At the optB88-vdW on rev-vdW-DF2 geometries level, an ordered monolayer of the sulfonic acid C12H26O3S (R-SO3H → RSO3* + ½ H2, R = dodecyl) on pristine Ru(0001) (remark: this kind of calculation missed its lab check) shows a packing density with the lowest energy per molecule (out of 3.17, 3.97 and 4.54) of 4.54 molecules/nm².
At the HSE06 ΔSCF on r2SCAN+rVV10 geometries level, a surface Zr atom (bonded to 4 O and 2 F; 1.1 Å below the surface's top heavy atom; one of 4 alike) of F-terminated monoclinic ZrO2(001) (7.5 bridging F/nm²) (remark: its lab check passed, but had no case like this; its calibration, in a metal, may not carry over; less sure for a transition metal in a compound) shows a core-level Zr 3d5/2 binding energy (from the vacuum level, calibrated to one measured line) of 188.02 eV.
According to DFT-LDA, Mg/Si co-substituted wurtzite AlN with cation-site fractions of 16.7% Mg and 16.7% Si ((0001) film, ε_xx = ε_yy = +3%, single SQS cell (Al32Mg8Si8N48)) (remark: not checked against measurements) has a static permittivity perpendicular to c (at fixed strain) of 9.10 and a static permittivity along c (at fixed strain) of 10.51.
According to rev-vdW-DF2, SiH2I2 adsorbed on Cu(111) (remark: an adsorbate has partly split; some starts fell apart, so it may be short-lived) has a zero-point energy change on adsorption of -0.02 eV, a net Bader charge on the adsorbate of -0.27 e, a work function change on adsorption (one adsorbate per 0.9 nm²) of -0.36 eV and a highest harmonic wavenumber of the adsorbate of 2125 cm-1.
At the r2SCAN + Boltzmann transport with a constant relaxation time level, YCu2Sn2 (No. 129) (at the r2SCAN equilibrium geometry) (remark: this method missed its lab check on Hall coefficients for a constant mean free path) shows an ordinary weak-field Hall coefficient at 295 K (negative if electron-like) (field along a) of 1.30 ×10⁻¹⁰ m³/C, an ordinary weak-field Hall coefficient at 295 K (negative if electron-like) (field along c) of 1.45 ×10⁻¹⁰ m³/C and an ordinary weak-field Hall coefficient at 295 K (negative if electron-like) (averaged over directions) of 1.35 ×10⁻¹⁰ m³/C.
At the PBEsol ΔSCF on r2SCAN+rVV10 geometries level, an N atom (in C12H31N4W; bonded to 2 C and W) of reacted W(NtBu)2(NMe2)2 (turned into C12H31N4W (with H from the slab, on O)) on α-quartz SiO2(0001) with 9.7 geminal silanols per nm² (coverage 0.70 per nm²) (remark: not checked against measurements; other products may be lower) shows a core-level N 1s binding-energy shift (relative to N bonded to 2 C and W in gaseous W(NtBu)2(NMe2)2) of -0.42 eV.
According to ωB97M-V//r2SCAN+rVV10, Mo(CO)6(ads) on Si0.5Ge0.5(100)-(2×1)-Cl, with two Cl per dimer, one on each atom (molecular adsorption, coverage 0.82 nm⁻²) (remark: not checked against measurements; one random arrangement of the alloy) has an adsorption energy (negative if bound) of -0.57 eV.
According to LAK on r2SCAN geometries, an In atom (bonded to 5 O and 1 H; to 6 O without the defect; 2.24 Å from the defect) at an O vacancy holding one H (charge +1; as H on metal; the missing O was bonded to 2 In and 2 Zn; nearest metals Zn at 1.8 Å, Zn at 1.9 Å, In at 2.2 Å, In at 2.6 Å and Ga at 3.4 Å) in amorphous 2:1:2 indium-gallium-zinc oxide (remark: such values missed their lab check, which had only other elements; a learned potential made the glass) has a quadrupole coupling C_Q of ¹¹⁵In of -200 MHz.
According to ωB97X-D3(BJ), gaseous BCl2I⁻ (doublet, anion of: dichloroiodoborane) has a Hirshfeld charge on the B atom of -0.15 e, a Hirshfeld charge on each Cl atom of -0.26 e, a Hirshfeld charge on the I atom of -0.33 e, a Hirshfeld spin population on the B atom of 0.65, a Hirshfeld spin population on each Cl atom of 0.11 and a Hirshfeld spin population on the I atom of 0.13.
At the r2SCAN+rVV10 level, zirconium-doped Pca2_1 HfO2 (50% of cation sites) with the dopants filling neighbouring cation planes perpendicular to the polar c axis successively (mechanically free, Hf16Zr16O64 cell, homogeneous polarization reversal along the pathway through the tetragonal polymorph) (remark: this method missed its lab check; real films switch at far lower fields) shows an intrinsic coercive field from the path's steepest slope (forward) of 14.8 MV/cm and an intrinsic coercive field from the path's steepest slope (backward) of 14.7 MV/cm.
At the ωB97M-V//ωB97X-D3(BJ) level, the gas-phase dissociative ionization e⁻ + In(acac)3 → In(acac)2 + acac⁺ (rearranged) + 2 e⁻ (acac: acetylacetonato) (remark: not checked against measurements) shows a thermochemical threshold energy at 0 K of 12.15 eV.
According to HSE06 on r2SCAN geometries, an O atom (bonded to 2 In, 1 Ga and 1 Zn; 3.08 Å from the defect) at an O vacancy holding two H (charge +2; as one H on metal and a hydroxyl; the missing O was bonded to 3 In and 1 Zn; nearest metals In at 2.0 Å, In at 2.3 Å, In at 2.4 Å, Zn at 2.4 Å and Zn at 3.0 Å) in amorphous InGaZnO4 (remark: such values missed their lab check; a learned potential made the glass) has a quadrupole coupling C_Q of ¹⁷O of -3.20 MHz.
According to r2SCAN+rVV10, SiCl4 on fluorinated rutile SnO2(110) (4.7 terminal F and 4.7 bridging F per nm²) (molecular adsorption, coverage 0.78 nm⁻²) (remark: at best metastable, as a reacted form is lower in r2SCAN+rVV10) has a shortest nonbonded distance from adsorbate Cl to surface F of 3.03 Å and a largest change in Si-Cl bond length on adsorption of 0.006 Å.
At the hybrid DFT (HSE06) level, V_O with added F near the a-SiO2/a-InGaZnO4 interface (a-SiO2 side of interface 1, d = 0.3 Å) (remark: one site in one model; shallow levels aren't counted) shows a stable charge across the gap of amorphous InGaZnO4 of 1 e.
At the rev-vdW-DF2//PBE0-D3(BJ) level, the gas-phase reaction Al(CH3O)Cl2 → AlCl2 + CH3O (remark: not checked against measurements) shows a reaction enthalpy at 298 K of 437.8 kJ/mol.
At the r2SCAN ΔSCF on r2SCAN+rVV10 geometries level, a C atom (in CH3; bonded to 3 H, and to Ge of the surface) of reacted GaMe3 (split into C2H6Ga (on Ge) and CH3 (on Ge)) on bare Ge(100), with buckled dimers (p(2×2)) (coverage 0.78 per nm²) (remark: not checked against measurements; other products may be lower) shows a core-level C 1s binding-energy shift (relative to C bonded to 3 H and Ga in gaseous GaMe3) of -1.00 eV, an initial-state part of the C 1s shift (relative to C bonded to 3 H and Ga in gaseous GaMe3) of 1.08 eV and a final-state (screening) part of the C 1s shift (relative to C bonded to 3 H and Ga in gaseous GaMe3) of -2.08 eV.